Computed values

Formula	Symmetry	Theory	Remark	Speed of sound (shear waves, polycrystal) [km/s]	Θ_D (elastic) [K]
Cu2In3GaTe8	F222	MACE-MPA-0 (machine-learned potential)	doubtful: it relaxed to a cell whose proportions differ from the given one's by over 8%	1.436	149.1
monoclinic Y-Ni-Ru-Ga compound Y4NiRu3Ga	Cm	MACE-MPA-0 (machine-learned potential)	-	2.290	278.0
orthorhombic HfNb2Pd15Si3 (hafnium niobium palladium silicide)	Cmmm	PET-OMAD-S (machine-learned potential)	-	2.626	354.8
orthorhombic Co1 Fe2 Ga4 Hf2 Ir4 Ni3	Fmm2	MACE-MPA-0 (machine-learned potential)	-	2.201	305.1